Simulation summary

monoclinic GaAl2N3 in No. 9, (010) surface plane, 14.1 Å film | HSE06 | electron affinity: 2.73 eV